Simulation summary

## 4H-SiC (P63mc), Al on Si's site next to interstitial F, 4H polytype, charge 0, Cs symmetry
HSE06 at r²SCAN's lattice results
bond length F-C (at the defect): 1.431 Å
bond length Al-F (at the defect): 1.729 Å

## distorted form of the adsorbate-free c-TaN(100) surface, F atom (bonded to C; one of 6 alike) of intact adsorbed hexafluoroacetylacetone (enol), coverage = 0.65/nm2
r²SCAN+rVV10 results
remark: the thin slab distorts; the surface is metastable, as it has a lower form
bond length F-C: 1.35 Å
height above the adsorbate-free surface's top heavy atom: 2.7 Å

## bare α-Al2O3(0001), F atom (in C2F3O2; bonded to C; one of 2 alike) of reacted CF3COOH (split into C2F3O2 (on Al) and H (on O)), coverage 0.73 per nm²
r²SCAN+rVV10 results
remark: other products may be lower
bond length F-C: 1.31 Å
height above the adsorbate-free surface's top heavy atom: 2.6 Å

## bare Cu(111), F atom (bonded to C; one of 6 alike) of intact adsorbed hexafluoroacetylacetone (enol), coverage 1.14 per nm²
r²SCAN+rVV10 results
bond length F-C: 1.35 Å
height above the adsorbate-free surface's top heavy atom: 3.0 Å

## monoclinic HfO2(-111) hydroxylated to 2.3 bridged and 2.3 terminal OH groups/nm², F atom (bonded to C, and to Hf of the surface) of intact adsorbed hexafluorobutadiene, coverage = 0.76/nm2
r²SCAN+rVV10 results
remark: a bond of the surface opens
bond length F-C: 1.34 Å
bond length F-Hf (to the surface): 2.52 Å
height above the adsorbate-free surface's top heavy atom: 0.6 Å

## OH/H-terminated Si(100)-(2×1) (one of each per dimer, all OH on the same side of the dimer row), F atom (in C5H2F6O2; bonded to C; one of 6 alike) of reacted hexafluoroacetylacetone (enol) (inserted into a surface Si-Si bond), coverage = 0.85/nm2
r²SCAN+rVV10 results
remark: other products may be lower
bond length F-C: 1.34 Å
height above the adsorbate-free surface's top heavy atom: 2.2 Å

## gaseous trifluoromethane (CHF3), F atom (bonded to C; one of 3 alike), gas phase, single molecule
r²SCAN+rVV10 results
bond length F-C: 1.34 Å